a (110)-oriented TiPdNiSn surface in F-43m, cubic (d_slab = 6.6 Å) was studied in PBEsol, where its surface energy equals 1.51 J m-2.
a (11-20)-oriented ordered Cd₀.₇₅Zn₀.₂₅S₀.₂₅Te₀.₇₅ surface in R3m, rhombohedral (d_slab = 4.4 Å) was studied in MACE-MPA-0 (machine-learned potential), where its surface energy equals 0.14 J m-2.
a (100)-oriented Cs₅H₄Br surface in C2/m, monoclinic (d_slab = 13.2 Å) was studied in PBEsol, where its surface energy equals 0.17 J m-2.
Within r²SCAN, a (001)-oriented Sc₆Ru₅Sn surface in Immm, orthorhombic (d_slab = 6.8 Å) is found to have a surface energy of 2.24 J m-2.
a (100)-oriented CrIr₂Rh surface in I4/mmm, tetragonal (d_slab = 5.7 Å) was studied in PBEsol, where its surface energy equals 3.29 J m-2.
a (010)-oriented Sc₅ZrP₆ surface in C2/m, monoclinic (d_slab = 5.6 Å) was studied in HSE06 (remark: doubtful: it includes the strain energy of another functional's geometry), where its surface energy equals 1.74 J m-2.
Within PBEsol, a (110)-oriented ordered AlP₀.₅Sb₀.₅ surface in I-42d, tetragonal (d_slab = 10.3 Å) is found to have a surface energy of 0.77 J m-2.
Within LDA, a (110)-oriented AcBr₂I surface in Cmcm, orthorhombic (d_slab = 8.9 Å) (remark: doubtful: it includes the strain energy of another functional's geometry) is found to have a surface energy of 0.48 J m-2.